amorphous oxide with a metal composition of In:Ga:Zn = 5:1:6, O atom (neighbours Zn at 1.96 Å (which has 5 O), Zn at 2.05 Å (4 O), In at 2.16 Å (6 O), In at 2.24 Å (5 O)), no defects, quench #1 / HSE06 ΔSCF on r2SCAN geometries (remark: not checked against measurements; a learned potential made the glass) / O 1s core-level binding energy shift relative to the O average in the defect-free film -0.19 eV
the reaction CH3CCH* → CH3CC* + H* on Ir(111) / r2SCAN+rVV10//rev-vdW-DF2 (remark: the same calculation in rev-vdW-DF2 missed its lab check) / forward activation barrier from the adsorbed reactant 1.25 eV / energy of the activated complex relative to the reactant in the gas phase -2.14 eV
HfZrO4 (Pc), La on Hf's site, polar orthorhombic phase, Hf and Zr in alternate (001) planes, charge +2, spin 3/2, about C1 symmetry, nucleus: O with 2 Zr at 2.09 to 2.12 Å, 1 O at 2.25 Å and 1 La at 2.43 Å, 4.38 Å from the atom with the most spin / HSE06 (remark: a lower, rearranged state exists; the defect's images may have set the spin's place) / smallest-magnitude principal value of the ¹⁷O hyperfine tensor 3.03 MHz / principal component of A(¹⁷O) with the second-largest magnitude 3.73 MHz / ¹⁷O HFC principal value A_ii (greatest in magnitude) -66.0 MHz / core correction A_1c to the ¹⁷O Fermi-contact hyperfine coupling 20.0 MHz
low-density non-crystalline InGaZnO4 (mass density 4.75 g/cm³), In atom (bonded to 5 O; 3.98 Å from the defect) at an O vacancy holding one H (charge +1; as H on metal; the missing O was bonded to 2 In, 1 Ga and 1 Zn; nearest metals Zn at 2.1 Å, Ga at 2.2 Å, In at 2.6 Å, In at 2.7 Å and Ga at 3.3 Å) / LAK on r2SCAN geometries (remark: such values missed their lab check, which had only other elements; a learned potential made the glass) / ¹¹⁵In nuclear quadrupole coupling constant (C_Q) 215 MHz